DFT results

According to PET-OMat-S (machine-learned potential), Cd2AsCl in P3m1, No. 156 (at 1.5 GPa) has a lowest zone-centre optic mode frequency (negative when imaginary) of 28.07 cm-1.
At the r²SCAN level, MgCdTe2 in P4/mmm shows a lowest zone-centre optic mode frequency (negative when imaginary) of 35.02 cm-1.
At the MACE-MPA-0 (machine-learned potential) level, PbZrO2Se in P4/mmm, No. 123 (at 10 GPa) shows a lowest zone-centre optic mode frequency (negative when imaginary) of -199.8 cm-1.
According to PET-OMat-S (machine-learned potential), PbCdSeTe in Pmm2, No. 25 has a lowest zone-centre optic mode frequency (negative when imaginary) of 30.14 cm-1.
According to GGA-PBEsol, GeSi3 in C2/m has a lowest zone-centre optic mode frequency (negative when imaginary) of 87.75 cm-1.
According to PET-MAD-S 1.6 (machine-learned potential), KBeSb in P63/mmc has a lowest zone-centre optic mode frequency (negative when imaginary) of 47.21 cm-1.
At the PBE+D3(BJ) level, In2TeSe in R3m, No. 160 shows a lowest zone-centre optic mode frequency (negative when imaginary) of 34.38 cm-1.
At the PET-OMAD-S (machine-learned potential) level, HgZnS2 in Cm, No. 8 shows a lowest zone-centre optic mode frequency (negative when imaginary) of 22.13 cm-1.
According to rigid-ion Morse (force field), Mg2ZrTiO6 in P4/mmm, No. 123 has a lowest zone-centre optic mode frequency (negative when imaginary) of -187.3 cm-1.
At the GGA-PBEsol level, Mg3P2 in P-3m1, No. 164 shows a lowest zone-centre optic mode frequency (negative when imaginary) of 162.3 cm-1, an average high-frequency dielectric constant of 9.323 and a long-wavelength refractive index n_∞ averaged over polarisation directions of 3.053.
At the GGA-PBE level, CuGaTi2O6 in R3, No. 146 shows a lowest zone-centre optic mode frequency (negative when imaginary) of 61.60 cm-1.
According to r²SCAN, LiNiAl2 in Fm-3m, No. 225 has a lowest zone-centre optic mode frequency (negative when imaginary) of 225.3 cm-1.
At the PET-MAD-S 1.6 (machine-learned potential) level, HfTiN2 in P-6m2, No. 187 shows a lowest zone-centre optic mode frequency (negative when imaginary) of 197.7 cm-1.
According to DFT-LDA, Sb2S3 in R-3m, No. 166 (+1.5% biaxial strain in the (0001) plane) has a lowest zone-centre optic mode frequency (negative when imaginary) of 62.24 cm-1.
According to PET-OMat-S (machine-learned potential), Mn2Co5Ni in P4/mmm, No. 123 has a lowest zone-centre optic mode frequency (negative when imaginary) of 91.35 cm-1.
At the RPBE level, TiRh2Al in P4/mmm, No. 123 shows a lowest zone-centre optic mode frequency (negative when imaginary) of 102.9 cm-1.
According to GGA-PBE, In2CuSn in Fm-3m has a lowest zone-centre optic mode frequency (negative when imaginary) of -30.81 cm-1.
According to GFN1-xTB (tight binding), Ge2Si3 in R-3m, No. 166 has a lowest zone-centre optic mode frequency (negative when imaginary) of 51.21 cm-1.
According to SevenNet-0 (machine-learned potential), LuF3 in P-3m1 (-2.4% uniaxial strain along [0001]) has a lowest zone-centre optic mode frequency (negative when imaginary) of 103.9 cm-1.
At the PET-OMat-S (machine-learned potential) level, beta-PbO2 in P4_2/mnm, No. 136 (+0.8% uniaxial strain along [110]) shows a lowest zone-centre optic mode frequency (negative when imaginary) of -39.26 cm-1.
At the PBE+rVV10L level, trigonal Te in P3_121, No. 152 (at 4.5 GPa) shows a lowest zone-centre optic mode frequency (negative when imaginary) of 79.38 cm-1.
According to GGA-PBEsol, zinc blende SnSi (-1.5% biaxial strain in the (111) plane) has a lowest zone-centre optic mode frequency (negative when imaginary) of 348.5 cm-1.
According to MACE-MPA-0 (machine-learned potential), Rb5AuSb2 in R-3m has a lowest zone-centre optic mode frequency (negative when imaginary) of 31.86 cm-1.
According to PET-OMat-S (machine-learned potential), Gd2Ru3Fe3Si4 in P2/m, No. 10 has a lowest zone-centre optic mode frequency (negative when imaginary) of -31.78 cm-1.